## SrVNiAs₂ in I-4m2, no. 119, neutral H interstitial, simulation box of 25 atoms
PBEsol+DMFT results
largest lasting moment of a d shell in the paramagnet: 1.104 μB
largest instantaneous moment of a d shell: 2.159 μB

## NiCu₃ in C2/m, no. 12, neutral O interstitial, simulation box of 32 atoms
PBEsol+DMFT results
largest lasting moment of a d shell in the paramagnet: 0.278 μB
largest instantaneous moment of a d shell: 1.002 μB

## ZnIn₂MnO₆ in R3, no. 146
PBEsol+DMFT results
largest lasting moment of a d shell in the paramagnet: 2.993 μB
largest instantaneous moment of a d shell: 3.189 μB

## Nb3Ir in Pm-3n, Ga substituting for Ir, 25% Ga
PBEsol+DMFT results
largest lasting moment of a d shell in the paramagnet: 0.106 μB
largest instantaneous moment of a d shell: 1.729 μB

## tetragonal TaRu
PBEsol+DMFT results
largest lasting moment of a d shell in the paramagnet: 0.103 μB
largest instantaneous moment of a d shell: 1.501 μB
mass enhancement of the quasiparticles: 1.080

## L12 PdCu3 in Pm-3m, Ta substituting for Pd, 1 in 8
PBEsol+DMFT results
largest lasting moment of a d shell in the paramagnet: 0.000 μB
largest instantaneous moment of a d shell: 0.580 μB

## MgMnIn4S8 in R3m, Sn substituting for In (4-fold site), 1 in 8
PBEsol+DMFT results
remark: not the ground state
largest lasting moment of a d shell in the paramagnet: 4.476 μB
largest instantaneous moment of a d shell: 4.521 μB

## awaruite (Ni₃Fe)
PBEsol+DMFT results
largest lasting moment of a d shell in the paramagnet: 2.566 μB
largest instantaneous moment of a d shell: 2.775 μB

## NiGaAlO₄ in Imma, no. 74, Sn atom occupying a Ga lattice site, on 1 of 4 sublattice sites
PBEsol+DMFT results
remark: not the ground state
largest lasting moment of a d shell in the paramagnet: 1.874 μB
largest instantaneous moment of a d shell: 1.910 μB

## Sc₄RhCo₂Zn in R-3m, no. 166
PBEsol+DMFT results
largest lasting moment of a d shell in the paramagnet: 0.311 μB
largest instantaneous moment of a d shell: 1.467 μB

## cubic perovskite strontium ferrate(IV), Mg atom occupying a Sr lattice site, on 1 of 7 sublattice sites
PBEsol+DMFT results
largest lasting moment of a d shell in the paramagnet: 3.779 μB
largest instantaneous moment of a d shell: 3.934 μB

## rock salt manganese mononitride in Fm-3m, no. 225
PBEsol+DMFT results
remark: not the ground state
largest lasting moment of a d shell in the paramagnet: 3.726 μB
largest instantaneous moment of a d shell: 3.899 μB

## Fe3Al2 in Fdd2
PBEsol+DMFT results
largest lasting moment of a d shell in the paramagnet: 1.310 μB
largest instantaneous moment of a d shell: 2.091 μB
mass enhancement of the quasiparticles: 2.945

## Ru₂CoAl₂ in I4/mmm, no. 139, (001) slab, 7.0 Å thick
PBEsol+DMFT results
largest lasting moment of a d shell in the paramagnet: 1.523 μB
largest instantaneous moment of a d shell: 1.882 μB
mass enhancement of the quasiparticles: 2.866

## CrIr₃ in Pm-3m, no. 221, (111) slab, 6.5 Å thick
PBEsol+DMFT results
largest lasting moment of a d shell in the paramagnet: 1.481 μB
largest instantaneous moment of a d shell: 2.621 μB
mass enhancement of the quasiparticles: 1.581

## SnCo₃Ge₂ in P6/mmm, no. 191
PBEsol+DMFT results
largest lasting moment of a d shell in the paramagnet: 0.060 μB
largest instantaneous moment of a d shell: 1.364 μB
mass enhancement of the quasiparticles: 1.268

## MoSi₃C₄ in Pmm2, no. 25, neutral Mo vacancy defect, simulation box of 32 atoms
PBEsol+DMFT results
largest lasting moment of a d shell in the paramagnet: 0.326 μB
largest instantaneous moment of a d shell: 1.775 μB

## VRuO₃ in P-1, no. 2, (010) slab, 4.2 Å thick
PBEsol+DMFT results
largest lasting moment of a d shell in the paramagnet: 0.038 μB
largest instantaneous moment of a d shell: 1.519 μB

## Zr3Pd3NiAs4 in Pm, neutral Pd vacancy (next to 4 As), 33-atom cell
PBEsol+DMFT results
largest lasting moment of a d shell in the paramagnet: 0.036 μB
largest instantaneous moment of a d shell: 0.991 μB

## AgCuAsO₄ in I-4, no. 82
PBEsol+DMFT results
largest lasting moment of a d shell in the paramagnet: 0.888 μB
largest instantaneous moment of a d shell: 0.961 μB

## Rb₂FeSe₂O₆ in R-3m, no. 166
PBEsol+DMFT results
largest lasting moment of a d shell in the paramagnet: 3.871 μB
largest instantaneous moment of a d shell: 3.889 μB

## WIr₂Co in Ama2, no. 40
PBEsol+DMFT results
largest lasting moment of a d shell in the paramagnet: 0.299 μB
largest instantaneous moment of a d shell: 1.490 μB
mass enhancement of the quasiparticles: 1.305

## Mn₃FeBC₃ in Pm, no. 6
PBEsol+DMFT results
largest lasting moment of a d shell in the paramagnet: 1.964 μB
largest instantaneous moment of a d shell: 2.596 μB

## L10 NiFe in P4/mmm, no. 123, Re atom occupying a Ni lattice site, 12.5% Re substitution
PBEsol+DMFT results
largest lasting moment of a d shell in the paramagnet: 1.863 μB
largest instantaneous moment of a d shell: 2.397 μB

## Co₃NiPt₄ in I4/mmm, no. 139
PBEsol+DMFT results
largest lasting moment of a d shell in the paramagnet: 1.285 μB
largest instantaneous moment of a d shell: 1.800 μB
mass enhancement of the quasiparticles: 2.561

## iron trigallide in P4₂/mnm, no. 136, Pt atom occupying a Ga lattice site (3-fold site), 8.33% Pt substitution
PBEsol+DMFT results
largest lasting moment of a d shell in the paramagnet: 0.537 μB
largest instantaneous moment of a d shell: 1.756 μB

## TaVSi in P-62m, no. 189
PBEsol+DMFT results
largest lasting moment of a d shell in the paramagnet: 0.541 μB
largest instantaneous moment of a d shell: 1.912 μB
mass enhancement of the quasiparticles: 1.403

## TiNi₄Al₅ in P4/mmm, no. 123, (110) slab, 8.1 Å thick
PBEsol+DMFT results
largest lasting moment of a d shell in the paramagnet: 0.469 μB
largest instantaneous moment of a d shell: 1.716 μB
mass enhancement of the quasiparticles: 1.281

## Ta₂Cr₂MoFe in C2/m, no. 12
PBEsol+DMFT results
largest lasting moment of a d shell in the paramagnet: 0.745 μB
largest instantaneous moment of a d shell: 1.990 μB
mass enhancement of the quasiparticles: 1.410

## Ta₂RuCN₂ in Pm, no. 6
PBEsol+DMFT results
largest lasting moment of a d shell in the paramagnet: 0.207 μB
largest instantaneous moment of a d shell: 1.576 μB
mass enhancement of the quasiparticles: 1.134

## ZrNiCuZn in F-43m, no. 216, Co atom occupying a Ni lattice site, on 1 of 8 sublattice sites
PBEsol+DMFT results
largest lasting moment of a d shell in the paramagnet: 0.704 μB
largest instantaneous moment of a d shell: 1.538 μB

## TaW₂Mo in Fm-3m, no. 225, neutral Mo vacancy defect, simulation box of 32 atoms
PBEsol+DMFT results
largest lasting moment of a d shell in the paramagnet: 0.053 μB
largest instantaneous moment of a d shell: 1.731 μB